r2SCAN+rVV10 shifted to the HSE06 gap predicts that K3PdCl5 [P4/mbm] has a refractive index in the long-wavelength limit of 1.74, an ε_inf of 3.02, a refractive index at 589 nm of 1.78, a birefringence Δn at long wavelengths of 0.082, a birefringence (λ = 589 nm) of 0.097 and a V-number of 21. r²SCAN predicts that ZrCuZn2 [Cmcm] has a formation energy per atom of -0.27 eV per atom.